DFT results

indium arsenide, Zn<sub>In</sub>, charge state -1 / r²SCAN / Zn displacement from the ideal lattice site 0.00 Å
OH-terminated amorphous HfO<sub>2</sub> (6.7 OH nm⁻²), reaction O-H* + Hf(NMe2)4 → O-Hf(NMe2)3* + HNMe2 (Hf(NMe2)4 = tetrakis(dimethylamido)hafnium) at a full inhibitor layer of pyrrole (bound by pyrrole + OH* → C4H4N* + H2O; 3.3 per nm²), 1.19 nm² surface unit cell / r2SCAN+rVV10 (remark: an unconfirmed saddle; one patch of a glass that a learned potential made) / Bader charge on the reacting O atom in the transition state -1.34 e / Bader charge on the reacting H atom in the transition state 0.40 e / Bader charge on the reacting Hf atom in the transition state 2.42 e / Bader charge on the reacting N atom in the transition state -1.13 e
OH-terminated amorphous SiO<sub>2</sub> (4.1 OH nm⁻²), MoO2Cl2 adsorbed on a full inhibitor layer of aniline (bound by aniline + OH* → C6H6N* + H2O; 3.4 per nm²), less one molecule per cell,, 1.45 nm² surface unit cell / r2SCAN+rVV10 (remark: not checked against measurements; one patch of a glass that a learned potential made; the slab has a lower form) / energy of molecular adsorption, with negative values meaning bound -0.75 eV
SiC (4H polytype, (0001) surface, one H bound to each top Si), reaction Si-H* + aniline → Si-NHPh* + H2, lateral cell area 0.98 nm², under 10 Pa of gas / transition-state theory on optB88-vdW//r2SCAN+rVV10 (remark: r2SCAN+rVV10 missed its lab check on sticking probabilities; on the hexagonally stacked one of this polytype's two terraces) / k<sub>B</sub> T² d ln k/dT for the reaction from the adsorbed state at 250 °C 2.04 eV / log10[k(250 °C)/s⁻¹] for the adsorbed precursor state reacting -8.4 / log10 of the backward rate constant (s⁻¹) at 250 °C -10.7 / log10 of the fraction of impinging molecules that react at 250 °C -20.3
magnesium oxide, H<sub>i</sub>–H<sub>i</sub> center, global-minimum configuration found for each charge state / HSE (remark: it may have changed its form; not checked against measurements) / E<sub>f</sub>(ε) − E<sub>f</sub>(0) for charge state q = 0, biaxial strain ε = -2% in the (001) plane, most favorable orientation 240 meV
C interstitial at the (-5 -3 4)/(-3 2 1) asymmetric GB (31°) of θ-CuAl<sub>2</sub>, site ranked 1 of 95 by stability with a machine-learned interatomic potential (1 = most stable), 0.91 solute atoms/nm² / PBEsol + Landauer transport (remark: the same calculation in r2SCAN missed its lab check on pure metals' clean boundaries) / excess specific resistance relative to the clean boundary 0.104 fΩ m² / area-specific resistance 1.04 fΩ m² / ⟨R⟩ for electrons impinging from the (-5 -3 4) grain 51.1 % / ⟨R⟩ for electrons impinging from the (-3 2 1) grain 49.6 % / Landauer conductance per unit area 0.4862 ×10¹⁵ S/m²
gas-phase reaction HfI4 + SiF(OSiH3)3 → HfFI3 + SiI(OSiH3)3, second reactant: a molecular model of a fluoride; surface modeled: silica / ωB97M-V//ωB97X-D3(BJ) (remark: another of the model's groups binds in the highest saddle, which may lie too low) / Eckart tunneling correction factor for the highest transition state at 100 °C 1 / Eckart tunneling correction factor for the highest transition state at 200 °C 1 / Eckart tunneling correction factor for the highest transition state at 300 °C 1 / Eckart tunneling correction factor for the highest transition state at 400 °C 1
the reaction CH2CHCHCH2* → CH2CHCHCH* + H* on Si-terminated C54-TiSi2(111) / rev-vdW-DF2 (remark: not checked against measurements; the surface itself rearranges) / ΔE<sub>r</sub> (each adsorbed species calculated separately) -0.01 eV
gaseous Al(NEt2), name: (diethylamido)aluminium / ωB97M-V//ωB97X-D3(BJ) / E(cation, optimized) − E(cation, neutral geometry) -0.21 eV
a-In<sub>2</sub>O<sub>3</sub> with interstitial O, site that at defect charge 0 hosts a peroxo group, with two O–In bonds of 2.12 and 2.20 Å from one O and two of 2.17 and 2.21 Å from the other / HSE (remark: a learned potential made the glass; not checked against measurements, and a related check on crystals missed; the RPA puts such levels lower in energy; one site in one model) / transition level (0/2-) below E<sub>c</sub> 0.23 eV
the gas-phase ion-pair formation e⁻ + SiOClBr → SiOBr⁺ + Cl⁻ + e⁻ / B2GP-PLYP-D3(BJ)//ωB97X-D3(BJ) (remark: not checked against measurements) / 0 K thermochemical threshold energy 9.68 eV
a-InGaO (In:Ga = 1:1), In atom (with a share of the trapped electrons; neighbours O at 2.08, 2.09, 2.16 and 2.20 Å; nearest metal In at 2.93 Å; 2.3 Å from the defect) at an O vacancy (charge 0; the missing O was bonded to 2 In and 1 Ga; nearest metals In at 1.8 Å, In at 2.3 Å, Ga at 3.0 Å, Ga at 3.1 Å and Ga at 3.3 Å) / LAK on r2SCAN geometries (remark: such values missed their lab check, which had only other elements; a learned potential made the glass) / ¹¹⁵In NQCC (C_Q) -270 MHz / EFG asymmetry parameter η 0.45
cleavage of chlorine from surface-bound SiH<sub>2</sub>Cl, with SiH<sub>2</sub> and Cl both staying adsorbed, on Mo<sub>3</sub>Si(110) terminated by silicon / RPBE//rev-vdW-DF2 (remark: not checked against measurements) / ΔE<sub>r</sub> (each adsorbed species calculated separately) 0.08 eV
V_O + S near the interface of a-HfO<sub>2</sub> on a-InGa<sub>3</sub>Zn<sub>2</sub>O<sub>8</sub>, 0.2 angstroms inside the HfO<sub>2</sub> (amorphous) from interface 1 / HISS (remark: one site in one model; shallow levels aren't counted; includes a wider rearrangement of the stack) / stable charge state at the VBM of amorphous InGa<sub>3</sub>Zn<sub>2</sub>O<sub>8</sub> 4 e / stable charge state at the CBM of amorphous InGa<sub>3</sub>Zn<sub>2</sub>O<sub>8</sub> 0.00 e
Ni/Si-terminated NiSi(010) with one Ni atom 3.3 Å below the surface replaced by Ru, unit cell with b < a < c / BEEF-vdW on rescaled rev-vdW-DF2 geometries (remark: the same calculation in rev-vdW-DF2 missed its lab check on pure metals) / ΔE for host + Ru(s) → host with Ru replacing one Ni + Ni(s, ferromagnetic) 0.01 eV / segregation energy relative to the equivalent site 5.0 Å below the surface (negative if this site is favored) -0.02 eV
clean (111) facet of Cu, reaction Hf(NMe2)4 → Hf(NMe2)3* + NMe2* (Hf(NMe2)4 = tetrakis(dimethylamido)hafnium) at a full inhibitor layer of acetic acid (bound by AcOH → C2H3O2* + ½ H2; 6.7 per nm²), less one molecule per cell,, 1.48 nm² surface unit cell / r2SCAN+rVV10 (remark: the inhibitors move aside, over an unknown barrier) / Bader charge on the reacting Hf atom in the transition state 2.54 e / Bader charge on the reacting N atom in the transition state -1.18 e
La,Ti-codoped polar orthorhombic (Pca2_1) ZrO<sub>2</sub> with La on 6.25% and Ti on 3.12% of the cation sites and compensating vacancies on 1.56% of the O sites, 0 GPa, Zr<sub>29</sub>La<sub>2</sub>TiO<sub>63</sub> quasirandom supercell, single configuration, single domain, 1-axis on the long axis, 3-axis on the polarization vector as defined from cubic fluorite / r2SCAN+rVV10 / clamped-ion piezoelectric coefficient e33 0.61 C m⁻² / piezoelectric tensor component e33, internal-displacement contribution -2.47 C m⁻² / clamped-ion elastic constant C33 409 GPa
amorphous In-Ga oxide (In:Ga = 1:2), In atom (with a share of the trapped electrons; neighbours O at 2.12, 2.15, 2.18 and 2.62 Å; nearest metal In at 2.72 Å; 2.85 Å from the defect) at interstitial H (charge -1; as a hydroxyl; nearest metals Ga at 2.4 Å, In at 2.5 Å, In at 2.8 Å, Ga at 2.9 Å and Ga at 3.0 Å) / LAK ΔSCF on r2SCAN geometries (remark: not checked against measurements; a learned potential made the glass; it may ionize in a larger cell; metals trap two of the electrons, and in HSE06 such forms are almost never as stable as charge +1; without the cell's charged background, about 0.2 eV higher per unit of positive charge) / core-electron binding energy shift ΔCEBE of In 3d from the In mean in the defect-free film -0.85 eV
Nb<sub>4</sub>Si<sub>5</sub>V<sub>2</sub> (Ibam, No. 72), r²SCAN meta-GGA geometry, axes labelled b, a, c from longest to shortest / r²SCAN / G/A (ballistic) across (001) 0.419 ×10¹⁵ S/m² / G/A (ballistic) across (100) 0.378 ×10¹⁵ S/m² / G/A (ballistic) across (010) 0.280 ×10¹⁵ S/m² / G/A (ballistic) across (110) 0.367 ×10¹⁵ S/m² / G/A (ballistic) across (101) 0.425 ×10¹⁵ S/m² / G/A (ballistic) across (011) 0.416 ×10¹⁵ S/m²
Si4O5N2 on Si(001), Si dangling bond (backed by three Si, a model of the Pb1 centre) with P in place of the Si near the interface, 1.1 Å into the Si from interface 2 / r²SCAN (remark: one site in one model; not checked against measurements) / passivation reaction energy (negative if exothermic) exchanging atoms with black P and Si (Fermi level at mid-gap of Si) -1.47 eV
the aqueous equilibrium [Sn(H2O)5]²⁺ + CH2N5⁻ ⇌ [Sn(CH3N5)(OH)(H2O)2]⁺ + 2 H2O, ligand, in any protonation state: 5-aminotetrazolate / PBE0-D3(BJ)/SMD//B3LYP-D4 with 12 explicit outer waters (remark: the same calculation in ωB97M-V/SMD missed its lab check; the method's mean absolute error on like measurements is 2.2 log units) / log10 of the complex formation constant at 25 °C 0.6
gaseous OsF3⁻, quintet, anion of: osmium trifluoride / ωB97M-V//ωB97X-D3(BJ) / quintet-to-triplet electronic energy change 0.27 eV
W on In's site with added H near the interface of amorphous Al2O3 on bixbyite In2O3(001), 0.9 Å into the bixbyite In2O3 from interface 1 / HISS (remark: one site in one model; one charge is only metastable; the same calculation in HSE06 missed its lab check) / ε(+1/0) above E<sub>V</sub> of bixbyite In<sub>2</sub>O<sub>3</sub> 4.11 eV
methylated silica glass (SiCOH) with three Si atoms for every two methyl groups (simulation cell Si<sub>27</sub>C<sub>18</sub>O<sub>45</sub>H<sub>54</sub>), one He atom, at the bottleneck in one periodic cell, closest contact 2.03 Å between He of the gas and H of the glass, opening centred 1.88 Å from the nearest atom of the undisturbed structure / rev-vdW-DF2 on r2SCAN+rVV10 geometries (remark: not checked against measurements; the glass is a bond-switching model) / E<sub>a</sub> for permeation (highest transition state on the easiest route through the glass vs. the free gas) 0.19 eV / activation energy for diffusion, from the most stable site to the top of the easiest path through the glass 0.23 eV